Simulation summary

With HISS, we obtain for interstitial O atom in the vicinity of the a-Al2O3/a-In3GaZn2O8 interface (site in a-Al2O3 at 1.5 Å from interface no. 2, bound to 2 O in the +2 state and to 2 Al plus 1 Ga in the -2 state) (remark: one site in one model; its depth differs with its charge; the same calculation in HSE06 missed its lab check) a transition level above valence band of amorphous In3GaZn2O8 (+1/0) of 1.35 eV. Calculations on interstitial O atom in the vicinity of the a-HfO2/a-In3GaZn2O8 interface (z = 5.9 Å into a-HfO2 (z = 0 at interface 1), bonding neighbors: q = +2, 2 Hf + 1 O, and q = -2, 3 Hf) with TASK (remark: one site in one model; one charge is only metastable; the glass itself may hold the carrier; includes a wider rearrangement of the stack; the defect moves or rebonds away from this site; not converged with the cell's size; its depth differs with its charge; the same calculation in HSE06 missed its lab check) yield a transition level above valence band of amorphous In3GaZn2O8 (-1/-2) of -0.06 eV.